Simulation summary

* InGaZnO$_{4}$ with an amorphous structure, O atom (bonded to 3 In and 1 Zn; 3.88 Å from the defect) at an O vacancy holding one H (charge +1; as H on metal; the missing O was bonded to 2 In and 2 Zn; nearest metals Zn at 1.9 Å, In at 2.0 Å, In at 2.4 Å, Zn at 2.5 Å and Zn at 3.8 Å): HSE06 on r2SCAN geometries (remark: such values missed their lab check; a learned potential made the glass) ¹⁷O quadrupole coupling C_Q (eQV_zz/h) -2.26 MHz